## amorphous In-Ga-Zn oxide (In:Ga:Zn = 3:2:1), In atom (bonded to 5 O; to 6 O without the defect; 2.33 Å from the defect) at an O vacancy (charge 0; the missing O was bonded to 1 In, 1 Ga and 1 Zn; nearest metals Zn at 2.1 Å, In at 2.3 Å, Ga at 2.5 Å, Ga at 2.6 Å and Zn at 3.2 Å)
r²SCAN results
remark: not checked against measurements; a learned potential made the glass; with the core hole its sign may differ
In 1s binding energy shift in the initial-state approximation, relative to the In mean in the pristine film: 0.40 eV
initial-state indium 1s core-electron binding energy minus that of the same atom without the defect: 0.42 eV

## CoAl (space group Pm-3m), randomly placed Al atoms on Co sites, 6.1 per 100 lattice sites, or 12% of the Co sites, begun with parallel moments
GGA-PBEsol results
minimum Co–Co nearest-neighbor distance: 2.76 Å
minimum interatomic distance r_min for Co-Al pairs: 2.33 Å
minimum Al–Al nearest-neighbor distance: 2.49 Å

## TiN(111), with a full layer of NH in the places of the next N, C atom (in C4H12NSi; bonded to 3 H and C; one of 2 alike) of the adsorbed product of the step N-H* + SiH2(NEt2)2 → N-SiH2(NEt2)* + HNEt2, coverage 1.08 per nm²
PBEsol ΔSCF on r2SCAN+rVV10 geometries results
remark: its lab check passed, but had no case like this; an idealized termination; the product may have lower forms; the hole is probably overscreened in this small cell; a charge-transfer final state, so the main line may lie higher
binding energy of the C 1s photoemission line (zero at the Fermi level, calibrated using one measured line): 286.28 eV

## stibnite S3Sb2 (space group Pnma), iridium on the antimony site (Ir_Sb), 4c Wyckoff site, 5 S neighbors, mean distance 2.70 Å
DD-RSH-CAM results
remark: this charge state isn't settled
closest iridium–sulfur distance, charge state +1: 2.32 Å
Ir dopant offset from the lattice site at q = +1: 0.42 Å
closest iridium–sulfur distance, charge state 0: 2.30 Å
Ir dopant offset from the lattice site at q = 0: 0.36 Å
closest iridium–sulfur distance, charge state -2: 2.32 Å
Ir dopant offset from the lattice site at q = -2: 0.38 Å

## P-substituted ZnO (P63mc, Zn-site dopant fraction 2.78%, dopant concentration 1.2×10²¹ cm⁻³), neutral dopant superlattice, lattice fixed at the undoped r2SCAN value, Cs site, without SOC
HSE06 on r2SCAN geometries results
remark: not checked against measurements; another form is close in energy, and other methods may prefer it
EV(doped) − EV(undoped) with the host cores aligned: 0.010 eV
spectral weight retained by the valence band edge: 67 %
percentage contribution of phosphorus to the valence band maximum (VBM): 0.1 %
doping-induced conduction band edge shift (aligned at the host cores): 0.109 eV
CBM spectral weight: 82 %
P share of the CB edge: 6.6 %

## tetragonal AlGaSb2 (space group P-4m2), tantalum on the aluminum site (Ta_Al), ordered alloy
r2SCAN+rVV10 with HSE06 band edges results
remark: spin-orbit coupling matters here, and is left out; less sure for a partly filled d or f shell
(+/0) CTL above the VBM: 0.29 eV
donor ionization energy (+/0): 0.80 eV

## amorphous gallium zinc oxide with an atomic Ga:Zn ratio of 2:1, O atom (bonded to 2 Ga and 1 Zn; 3.94 Å from the defect) at interstitial H (charge +1; as a hydroxyl; nearest metals Ga at 2.4 Å, Zn at 2.5 Å, Ga at 2.6 Å, Ga at 3.0 Å and Ga at 3.1 Å)
LAK on r2SCAN geometries results
remark: such values missed their lab check; a learned potential made the glass
C_Q (e²qQ/h) of ¹⁷O: 4.61 MHz

## α-cristobalite SiO2(101) slab with 4.9 single Si–OH groups per square nanometer of surface, reaction O-GaMe2* + OH → O-GaMe(CH2)* + H2O (hydrogen abstraction by a radical; following O-H* + GaMe3 → O-GaMe2* + CH4; the grafted Ga is bonded to one O and one OH of the surface), computational cell spanning 1.63 nm^2
rev-vdW-DF2//r2SCAN+rVV10 results
remark: not checked against measurements; a lower path may exist; depends by tenths of an eV on whether the radical is hydrogen-bonded; depends on whether the radical takes a hydrogen bond; the saddle may be that of another motion
activation energy from the adsorbed state: 0.35 eV
E(TS) − E(separated reactants): -0.27 eV
transition-state energy relative to the adsorbed products: 0.76 eV

## amorphous In-Ga-Zn-O (In:Ga:Zn = 4:1:1), In atom (bonded to 6 O; to 7 O without the defect; 2.61 Å from the defect) at an O vacancy (charge 0; the missing O was bonded to 3 In and 1 Zn; nearest metals In at 1.9 Å, In at 2.2 Å, Zn at 2.5 Å, In at 2.6 Å and Ga at 3.2 Å)
HSE06 on r2SCAN geometries results
remark: such values missed their lab check, which had only other elements; a learned potential made the glass; the sign means little, as η is near 1
¹¹⁵In NQCC (C_Q): -227 MHz

## amorphous In-Ga oxide (In:Ga = 1:1), Ga atom (bonded to 6 O; 3.42 Å from the defect) at an O vacancy (charge +2; the missing O was bonded to 4 In; nearest metals In at 2.1 Å, In at 2.2 Å, In at 2.2 Å, In at 2.2 Å and Ga at 3.4 Å)
r²SCAN results
remark: not checked against measurements; a learned potential made the glass; without the cell's charged background, about 0.2 eV higher per unit of positive charge; with the core hole its sign may differ
Ga 1s binding energy shift in the initial-state approximation, relative to the Ga mean in the pristine film: 0.17 eV
initial-state gallium 1s core-electron binding energy minus that of the same atom without the defect: 0.22 eV

## SnF4(001) surface, ligand transfer F* + AlCl2(CH3) → Cl* + AlFCl(CH3), which hands Cl to a top Sn atom (originally bonded to 6 F), in-plane supercell area: 1.65 nm2
transition-state theory on RPBE//r2SCAN+rVV10 results
remark: r2SCAN+rVV10 missed its lab check on barriers; a higher saddle may lie on the way
log10 of the rate constant (s⁻¹) from the adsorbed state at 150 °C: 5.3
log10 of the rate constant (s⁻¹) from the adsorbed state at 250 °C: 6.7
log10 of the rate constant (s⁻¹) from the adsorbed state at 350 °C: 7.6

## In3AlAs4 (space group P-43m), interstitial Pt, an ordered alloy
DD-RSH-CAM results
closest platinum–arsenic distance, charge state +1: 2.40 Å
closest platinum–aluminum distance, charge state 0: 2.49 Å